aqueous cleavage of the Si-Si bond of SiH-Si at a corner of a ten-atom cage cut from silicon and capped with H, as on a (111) face (a cluster model of silicon) by water, 3 further explicit waters, in pure water, associative path by LC-ωPBE-D3(BJ)/SMD//B3LYP-D4 (remark: this method missed its lab check; the change with temperature is unreliable) -> per-bond log10 TST rate (rate in s⁻¹) in water alone at T = 80 °C -10.9, per-bond log10 TST rate (rate in s⁻¹) in water alone at T = 160 °C -8.0